Simulation summary

Compound  System  Method  Remark  Result
gas-phase reaction AlH3(py) → AlH3 + pyridine  py: pyridine  r2SCAN-D4//PBE0-D3(BJ)  this method missed its lab check  bond dissociation enthalpy at 298 K 131.8 kJ mol⁻¹
P42/nmc-phase ZrO₂ whose cation sites are 6.25% Gd and whose anion sites are 3.12% F  zero stress, one Zr₃₀Gd₂O₆₂F₂ special quasirandom structure (SQS)  r2SCAN+rVV10  -  effective coordination number of gadolinium 7.7; mean interatomic distance from Gd to its bonded neighbors 2.336 Å; effective coordination number of zirconium 6.6; mean interatomic distance from Zr to its bonded neighbors 2.153 Å; effective coordination number of oxygen 3.3; mean interatomic distance from O to its bonded neighbors 2.160 Å
near-interface V_O, SiO₂ on Si-strained Si₀.₇₅Ge₀.₂₅(110)  d = 2.6 Å from interface 2 into a-SiO₂, local coordination 2 × Si  HSE06 hybrid DFT  one site in one model  net magnetic moment (spin only) in charge state +2 0.00 μB; shortest Si-Si distance across the vacancy in charge state +2 5.00 Å
a free-standing (001) film of 6 cation layers cut from polar orthorhombic (Pca21) Hf0.5Zr0.5O2  polar axis c, Hf and Zr in alternate planes, 1×2 cell, with 1 × (O²⁻ added on the positive face and O²⁻ taken off on the negative face) per 53 Å² cell  r2SCAN+rVV10  not checked against measurements; it may have no barrier to the lower form; only metastable  average Bader charge per cation in cation layer 1 from the P+ surface 2.58 e; average Bader charge per cation in cation layer 2 from the P+ surface 2.66 e; average Bader charge per cation in cation layer 3 from the P+ surface 2.67 e; average Bader charge per cation in cation layer 4 from the P+ surface 2.67 e; average Bader charge per cation in cation layer 5 from the P+ surface 2.65 e; average Bader charge per cation in cation layer 6 from the P+ surface 2.58 e